cubic NaF(100) on orthorhombic Si$_{2}$N$_{2}$O(110) by r2SCAN+rVV10 → work of separation (WoS) 1.27 J m⁻², minimum interfacial distance 1.66 angstrom, dipole potential step across the interface -2.58 eV
fcc Pt(110) on cubic Li$_{2}$Te(110), fit 3 by r2SCAN+rVV10 (remark: this method failed a lab check: work of separation) → work of separation (WoS) 1.88 J m⁻²
fcc Pd(111) on hexagonal WS$_{2}$(0001) by r2SCAN+rVV10 (remark: this method failed a lab check: work of separation) → work of separation (WoS) 1.24 J m⁻²
Ir$_{6}$TaEr in P4/mmm, partner: Cu(001) by r2SCAN+rVV10 → interfacial adhesion work W$_{adh}$ with Cu(001) at the r²SCAN+rVV10 level 4.13 J m⁻², W$_{ad}$/W$_{coh}$ with Cu(001) (r²SCAN+rVV10) 1.01
hexagonal Ti$_{2}$AlC(0001) on c-BN(100), fit 2 by r2SCAN+rVV10 → minimum interfacial distance 1.94 angstrom, dipole potential step across the interface -2.07 eV
Al$_{2}$Sc$_{6}$O in Fm-3m by r²SCAN → volume 19.1 A^3/atom
In(101) bonded to ZrC(001) (rock salt structure) by r2SCAN+rVV10 → interfacial cleavage energy 1.66 J m⁻², work of adhesion (lesser of the work of separation and twice the metal surface energy) 1.03 J m⁻², equilibrium wetting angle θ$_{eq}$ 0 deg, equilibrium interface separation d$_{eq}$ 2.55 angstrom
F-43m ZnTe(110) on P4/nmm LaCuOSe(100) by r2SCAN+rVV10 → work of separation (WoS) 0.465 J m⁻², minimum interfacial distance 2.53 angstrom, dipole potential step across the interface 0.819 eV
Fm-3m Co2MnSi(110) on Pnma GdGaO3(001) by r2SCAN+rVV10 → minimum interfacial distance 1.88 angstrom, dipole potential step across the interface 0.858 eV
C15 MgCu$_{2}$(111) on cubic BaSnO$_{3}$(100), fit 2 by r2SCAN+rVV10 → minimum interfacial distance 1.96 angstrom, dipole potential step across the interface -0.666 eV
γ-Bi$_{2}$MoO$_{6}$(100) covered by tetragonal SrMoO$_{4}$(001) by r2SCAN+rVV10 with HSE06 band edges → hole barrier from SrMoO$_{4}$ into Bi$_{2}$MoO$_{6}$ -0.733 eV, electron barrier from Bi$_{2}$MoO$_{6}$ into SrMoO$_{4}$ 1.40 eV
foordite SnNb$_{2}$O$_{6}$(100) covered by cubic Si(110) by r2SCAN+rVV10 with HSE06 band edges → hole barrier from Si into SnNb$_{2}$O$_{6}$ 0.268 eV, electron barrier from SnNb$_{2}$O$_{6}$ into Si -1.10 eV
Cmcm TaB(010) on F-43m BP(110), fit 2 by r2SCAN+rVV10 → minimum interfacial distance 2.26 angstrom, dipole potential step across the interface -0.752 eV
orthorhombic NiSi(001) on rhombohedral CdCl$_{2}$(0001) by r2SCAN+rVV10 → minimum interfacial distance 2.27 angstrom, dipole potential step across the interface 0.137 eV
CoNi in Pmma by r²SCAN → mass density 9.19 g/cm³, energy relative to the most stable decomposition products -9 meV/atom, energy of cohesion 4.71 eV/atom, electronic density of states at the Fermi level N(E$_{F}$) 0.55 per eV per atom
orthorhombic Rb$_{2}$PtS$_{2}$(001) covered by cubic BaTe(100) by r2SCAN+rVV10 with HSE06 band edges → hole barrier from BaTe into Rb$_{2}$PtS$_{2}$ -1.19 eV, electron barrier from Rb$_{2}$PtS$_{2}$ into BaTe -1.55 eV
tetragonal BaHfN$_{2}$(001) covered by cubic SrS(100), fit 2 by r2SCAN+rVV10 with HSE06 band edges → hole barrier from SrS into BaHfN$_{2}$ -2.06 eV, electron barrier from BaHfN$_{2}$ into SrS -0.786 eV
Fm-3m KBr(110) on Immm CsS(011) by r2SCAN+rVV10 with HSE06 band edges → hole barrier from KBr into CsS -2.66 eV, electron barrier from CsS into KBr 0.153 eV
cubic RuAl(110) on a cubic NaCl(100) substrate, fit 2 by r2SCAN+rVV10 with HSE06 band edges (remark: this method failed a lab check: a barrier's change between two metals on one substrate) → barrier height Φ$_{Bn}$ 2.39 eV, barrier height Φ$_{Bp}$ 4.29 eV
cubic InSb(110) on half-Heusler YPtSb(110) by r2SCAN+rVV10 → work of separation (WoS) 1.57 J m⁻², minimum interfacial distance 2.80 angstrom, dipole potential step across the interface 0.234 eV
Ta4NiP in P4/nbm by r²SCAN → mass density 14.60 g/cm³, energy relative to the most stable decomposition products -84 meV/atom, energy of cohesion 7.28 eV/atom, electronic density of states at the Fermi level N(E$_{F}$) 0.65 per eV per atom
R-3m MoB2(10-14) on F-43m ZnS(100) by r2SCAN+rVV10 with HSE06 band edges (remark: this method failed a lab check: a barrier's change between two metals on one substrate) → barrier height Φ$_{Bn}$ 1.88 eV, barrier height Φ$_{Bp}$ 1.53 eV
La$_{2}$Y$_{2}$O$_{7}$ in C2/m by r²SCAN → net magnetization 0.00 Bohr magnetons per atom
GaTe monolayer/VS$_{2}$ by r2SCAN+rVV10 → work of separation without relaxation 0.275 J m⁻², interfacial separation d$_{int}$ 3.44 angstrom, WF of the contact 5.67 eV, change in vacuum level upon adsorption of the 2D material -0.578 eV